Computed values

1. Ca₅Ga₆O₁₄ [Cmc2₁], at 600 K: r2SCAN median mean free path (MFP) of heat-conducting phonons 12 nm, median heat-carrier speed 3.0 km/s, median phonon scattering time for heat-carrying modes 3.0 ps